{"formula": "SrCuGe", "sg": "I41md", "xc": "HSEsol", "theoretical band gap [eV]": 0.00}
{"formula": "CsRbCaCl4", "sg": "I4mm", "case": "(100) surface, 13.3 Å film", "xc": "r²SCAN", "theoretical band gap [eV]": 5.42}
{"formula": "Cd5STe4", "sg": "Cm", "xc": "r2SCAN+D4", "theoretical band gap [eV]": 1.02}
{"formula": "Pt5Al", "sg": "C2/m", "case": "(100) surface, t_film = 22.9 Å", "xc": "rev-vdW-DF2", "theoretical band gap [eV]": 0.00}
{"formula": "Zr3CoSi2", "sg": "Pnma", "case": "(001) surface, t_film = 10.3 Å", "xc": "DFT-LDA", "theoretical band gap [eV]": 0.00}
{"formula": "NbPt2Pd6", "sg": "C2/m", "xc": "HSE", "theoretical band gap [eV]": 0.00}
{"formula": "PtAu8Ag6", "sg": "R-3", "case": "(0001) surface, t_film = 11.6 Å", "xc": "r²SCAN", "theoretical band gap [eV]": 0.00}
{"formula": "CaBe2N2", "sg": "I4/mcm", "case": "(100) surface, t_film = 8.3 Å", "xc": "GW (G0W0 from PBE)", "theoretical band gap [eV]": 3.55}
{"formula": "RuIr", "sg": "Pmma", "case": "(001) surface, 9.4 Å film", "xc": "r2SCAN+rVV10", "theoretical band gap [eV]": 0.00}
{"formula": "Ti2Pt3", "sg": "Cmcm", "xc": "HSE", "theoretical band gap [eV]": 0.00}
{"formula": "La2ZnVO6", "sg": "R-3", "xc": "PBEsol+SOC", "theoretical band gap [eV]": 0.00}
{"formula": "BaCuBi", "sg": "P-6m2", "case": "(11-20) surface, t_film = 6.9 Å", "xc": "HSE", "theoretical band gap [eV]": 0.39}
{"formula": "Ti6Bi2P", "case": "(10-10) surface slab, ~12 Å thick, indexed on the ordered crystal's axes, outermost Ti replaced by Sc", "xc": "HSE", "theoretical band gap [eV]": 0.00}
{"formula": "Sr2CdSb2", "sg": "Cmc21", "case": "(010) surface, t_film = 8.8 Å", "xc": "MS0", "theoretical band gap [eV]": 0.77}
{"formula": "L12 TiPt3", "sg": "Pm-3m", "case": "(311) surface, 5.9 Å film", "xc": "HSE", "theoretical band gap [eV]": 0.00}
{"formula": "rubidium hexaiodopalladate", "sg": "I4/m", "case": "(101) surface, t_film = 19.0 Å", "xc": "HSE", "theoretical band gap [eV]": 1.07}
{"formula": "Ir2PdGa3", "sg": "P4/mmm", "xc": "HSE", "theoretical band gap [eV]": 0.00}
{"formula": "CdScBi", "sg": "P4/nmm", "xc": "SCAN", "theoretical band gap [eV]": 0.00}
{"formula": "In2Al2N3P", "sg": "P3m1", "case": "(11-20) surface, t_film = 5.1 Å", "xc": "GGA-PBEsol", "theoretical band gap [eV]": 0.69}
{"formula": "VCrRuGa", "sg": "F-43m", "case": "(110) surface, 8.4 Å film", "xc": "r²SCAN", "remark": "doubtful", "theoretical band gap [eV]": 0.00}
{"formula": "CsRb2K2LiBi2", "sg": "R-3m", "xc": "AM05", "theoretical band gap [eV]": 0.22}
{"formula": "MoNi8", "sg": "I4/mmm", "case": "(100) surface, t_film = 7.4 Å", "xc": "HISS", "theoretical band gap [eV]": 0.00}
{"formula": "Ga2Si2O7", "sg": "P21/c", "case": "(010) surface, 14.1 Å film", "xc": "HSEsol", "theoretical band gap [eV]": 4.60}
{"formula": "HfMoO5", "sg": "C2/c", "xc": "GGA-PBEsol", "remark": "doubtful: it relaxed to a cell whose proportions differ from the given one's by over 8%", "theoretical band gap [eV]": 2.02}
{"formula": "Sc2InN3", "sg": "P4/nmm", "xc": "HSE", "theoretical band gap [eV]": 1.28}
{"formula": "CaCu9Cd2", "case": "(100) film, about 8 Å thick, with Ag for the outermost Cd", "xc": "SG4", "theoretical band gap [eV]": 0.00}
{"formula": "BaSrAg2Zn2", "sg": "P-3m1", "xc": "MS1", "theoretical band gap [eV]": 0.00}
{"formula": "MnAlSi", "sg": "I4mm", "xc": "TPSSh", "theoretical band gap [eV]": 1.49}
{"formula": "Sn3Si6C", "sg": "Imm2", "case": "(010) surface, t_film = 5.9 Å", "xc": "HSE", "theoretical band gap [eV]": 0.00}
{"formula": "CeRu4Sn6", "sg": "I-42m", "xc": "HISS", "theoretical band gap [eV]": 0.28}
{"formula": "rubidium perrhenate", "sg": "I41/a", "xc": "r²SCAN", "theoretical band gap [eV]": 4.74}
{"formula": "Co3Pd", "sg": "I4/mmm", "xc": "HISS", "theoretical band gap [eV]": 0.00}